Calculated properties

Compound	Symmetry	Method	Remark	Result
Sr5InGe2	Fmmm	HSEsol	-	DOS within ~0.4 eV of EF 0.599 states/eV per atom
tetragonal Pt3RhNi2Al6	I4mm	PBEsol	doubtful: the cell and its end members may not have kept one structure	energy of mixing ΔE_mix (reference states: Rh2NiAl3 and Pt2NiAl3, both in space group P4/mmm) -3.361 meV/atom